## amorphous InGaZnO<sub>4</sub> generated with a cooling rate of 3 K/ps, In atom (with a share of the trapped electrons; neighbours O at 2.19, 2.24, 2.29 and 2.33 Å; H at 1.96 Å; nearest metal In at 2.93 Å; 1.81 Å from the defect) at an O vacancy holding one H (charge -1; as H on metal; the missing O was bonded to 2 In and 1 Zn; nearest metals In at 1.8 Å, In at 1.8 Å, Zn at 2.0 Å, Ga at 3.0 Å and Ga at 3.4 Å)
HSE06 ΔSCF on r²SCAN geometries results
remark: not checked against measurements; a learned potential made the glass; metals trap two of the electrons, and in HSE06 such forms are almost never as stable as charge +1; without the cell's charged background, about 0.2 eV higher per unit of positive charge
In 3d core-level shift (CLS) from the mean In binding energy in the pristine film: -0.01 eV